{"compound": "Ti6CBi", "space_group": "R-3m, no. 166", "method": "r2SCAN", "⟨q_Bader⟩(Ti) [e]": 0.65, "⟨q_Bader⟩(C) [e]": -2.38, "⟨q_Bader⟩(Bi) [e]": -1.53}
{"compound": "C12H10Hg", "space_group": "P21/c, no. 14", "method": "HSE06", "calculated energy band gap [eV]": 4.7}